Computed values

When β-As2Te3 [R-3m] is calculated with HSE, the calculated band gap is 0.5 eV. In experiments on As2Te3 (C2/m), the band gap is 1.0 eV (298 K).
We ran HSE on RbAu3Te2 [P-3m1] and found that its calculated band gap is 1.9 eV.
We ran HSE on SrLuRuH5 [Imm2] and found that its calculated band gap is 1.0 eV.
We ran HSE on NaTlO [R-3m] and found that its calculated band gap is 2.1 eV.
When Ca2SnO4 [Pbam] is calculated with HSE, the calculated band gap is 4.5 eV. As measured, Ca2SnO4 (Pbam) has a band gap of 5.05 eV.
When Li2O [Fm-3m] is calculated with an optimally tuned hybrid, the calculated band gap is 8.4 eV. In the lab, it shows a band gap of 8.0 eV (single crystal).
When Ba4ZrB9N9F12 [C2] is calculated with G0W0 with spin-orbit coupling, the calculated band gap is 6.7 eV.
When Cs2Sr2BiAs [P4mm] is calculated with DD-RSH-CAM with spin-orbit coupling, the calculated band gap is 1.6 eV.
We ran HSE on RbVB2O6 [Cc] and found that its calculated band gap is 4.1 eV.
When GeS2 [I-42d] is calculated with HSE, the calculated band gap is 3.7 eV. When GeS2 (phase not stated) is measured, the band gap is 3.4 eV.
When Cs2PdAs2 [Cmcm] is calculated with HSE, the calculated band gap is 1.4 eV.
When Ba2PtTiO6 [Fm-3m] is calculated with HSE, the calculated band gap is 2.5 eV.